Computed values

Q: What does r2SCAN+rVV10 give for Pb₃S₅SeSn₃ (Cm)?
A: The avg. distance from Se to its 3 NNs is 2.852 angstrom and the avg. distance from S to its 3 NNs is 2.773 angstrom.

Task: estimate the hybrid DFT (HSE06) result for Rb₂S₃ScSeY (Pm).
Answer: avg. distance from Se to its 3 NNs 2.788 angstrom and avg. distance from S to its 3 NNs 2.705 angstrom

Task: estimate the DFT (r2SCAN) result for K₃Sc₃SeTe₅ (Cm).
Answer: avg. distance from Se to its 3 NNs 2.757 angstrom and avg. distance from Te to its 3 NNs 2.963 angstrom

Task: estimate the r2SCAN+rVV10 result for ordered WTe₀.₂₅Se₁.₇₅ (Cm).
Answer: avg. distance from Se to its 3 NNs 2.534 angstrom and avg. distance from Te to its 3 NNs 2.705 angstrom

Q: What does DFT (r2SCAN) give for ordered Sc₂Se₀.₅S₂.₅ (Pm)?
A: The avg. distance from Se to its 3 NNs is 2.740 angstrom and the avg. distance from S to its 3 NNs is 2.542 angstrom.

Task: estimate the r2SCAN+D3(BJ) result for GaIn₃Se₂Te₂ (Cm).
Answer: avg. distance from Se to its 3 NNs 2.616 angstrom